Simulation summary

compound & symmetry & functional & cell volume per atom [A^3/atom] \\
\hline
Ca$_{4}$InN & Cmcm, no. 63 & r2SCAN+rVV10 & 26.3 \\
Mo$_{5}$MnRh$_{6}$ & Cmmm, no. 65 & r2SCAN meta-GGA & 14.4 \\
Sr$_{2}$W$_{3}$O$_{10}$ & C2/m, no. 12 & r2SCAN+U & 12.9 \\
BaMnP$_{2}$S$_{8}$ & P$\bar{3}$, no. 147 & r2SCAN meta-GGA & 21.6 \\
CrNi$_{5}$As & P4/mmm, no. 123 & r2SCAN meta-GGA & 12.0 \\
Sr2AuIn5 & Cmcm & r2SCAN meta-GGA & 28.1 \\
LaTa$_{4}$Ge$_{2}$ & Cmmm, no. 65 & r2SCAN meta-GGA & 19.9 \\
Ba5Nb3O3F20 & P63/m & r2SCAN meta-GGA & 15.5 \\